oxygen vacancy with incorporated nitrogen near the interface of amorphous SiO2 on amorphous InGaZnO4, model 2, 6.6 Å from interface 1 on the amorphous InGaZnO4 side by HISS (remark: one site in one model; includes a wider rearrangement of the stack; an unsure charge correction; the same calculation in HSE06 missed its lab check) => transition level above valence band of amorphous InGaZnO4 (+4/-1) 2.19 eV